Crystal	Space group	System	Method	Result
MoSi2-type OsAl₂	-	(110) facet, d_slab = 8.9 Å	TASK	electron work function 4.32 eV
Ta₅Te₂	-	Nb on the Ta site (Nb_Ta) (next to 13 Ta and 1 Te) in a sheet, sublattice concentration 1/20	r2SCAN+SOC	electron work function 3.79 eV
Ba₃InSe₄Cl	I4/mcm	neutral Ba vacancy (V_Ba) (9-fold site), 36-atom supercell, referenced to the pure elements	GGA-PBEsol	formation energy E_f 6.19 eV
In₆PAs₂Sb₃	P3m1	Si on the As site (Si_As) (site 2 of 2), sublattice concentration 1/6	PET-MAD-S 1.6 (machine-learned potential)	ΔE_sub 1.41 eV